{"formula": "(100) gamma''-Ni3Nb surface", "case": "film 7.2 angstroms in thickness", "xc": "SevenNet-l3i5 (machine-learned potential)", "E_surf [J m-2]": 1.9}
{"formula": "(001) alpha-cristobalite-like CO2 surface", "sg": "P4_12_12", "case": "film 9.9 angstroms in thickness", "xc": "PBE", "E_surf [J m-2]": -0.7}
{"formula": "(10-10) HfTi2CN2 surface", "sg": "P-3m1", "case": "film 8.0 angstroms in thickness", "xc": "SevenNet-l3i5 (machine-learned potential)", "E_surf [J m-2]": 2.5}
{"formula": "(0001) hcp Ag surface", "sg": "P6_3/mmc", "case": "film 4.7 angstroms in thickness", "measured": "Ag (Fm-3m): mean surface energy = 1.14 J/m² (crystal-vapour)", "xc": "PET-MAD-S 1.6 (machine-learned potential)", "E_surf [J m-2]": 0.9}
{"formula": "(100) MoNb3CN2 surface", "sg": "I4mm", "case": "film 10.9 angstroms in thickness", "xc": "PBEsol", "E_surf [J m-2]": 1.7}
{"formula": "(100) Ag2GeS3 surface", "sg": "Cmc2_1", "case": "film 5.8 angstroms in thickness", "xc": "SevenNet-l3i5 (machine-learned potential)", "E_surf [J m-2]": 0.1}
{"formula": "(11-20) AgCo surface", "sg": "R-3m", "case": "film 4.1 angstroms in thickness", "xc": "PET-OMat-S (machine-learned potential)", "E_surf [J m-2]": 1.2}
{"formula": "RuNiAl3", "sg": "I4mm", "case": "(110) surface, 4.3 Å film", "xc": "PBE", "remark": "doubtful: it includes the strain energy of another functional's geometry", "E_surf [J m-2]": 1.6}
{"formula": "Li2O", "sg": "Fm-3m", "case": "(111) surface, 15.9 Å film", "xc": "rigid-ion Morse (force field)", "E_surf [J m-2]": 0.7}
{"formula": "C54 TiSi2", "sg": "Fddd", "case": "(110) surface, 8.2 Å film", "xc": "CHGNet 0.3.0 (machine-learned potential)", "E_surf [J m-2]": 1.3}
{"formula": "lautite (CuAsS)", "case": "(001) slab, film 10.7 angstroms in thickness", "xc": "r2SCAN", "E_surf [J m-2]": 1.1}
{"formula": "(100) NiLiO2 surface", "sg": "C2/m", "case": "film 7.2 angstroms in thickness", "xc": "PBE", "E_surf [J m-2]": 0.9}
{"formula": "(100) Ga5P2As3 surface", "sg": "Imm2", "case": "film 3.9 angstroms in thickness", "xc": "PBEsol+D3(BJ)", "remark": "doubtful: it includes the strain energy of another functional's geometry", "E_surf [J m-2]": 0.9}
{"formula": "PbSi7", "sg": "R3m", "case": "(11-20) surface, 3.9 Å film", "xc": "LDA", "remark": "doubtful: it includes the strain energy of another functional's geometry", "E_surf [J m-2]": 1.1}
{"formula": "(11-20) NiAs-type CrTe surface", "sg": "P6_3/mmc", "case": "film 8.1 angstroms in thickness", "xc": "PET-OMat-S (machine-learned potential)", "E_surf [J m-2]": 0.4}
{"formula": "(110) AlCo2Ti surface", "sg": "P4/mmm", "case": "film 4.2 angstroms in thickness", "xc": "PBE", "E_surf [J m-2]": 1.9}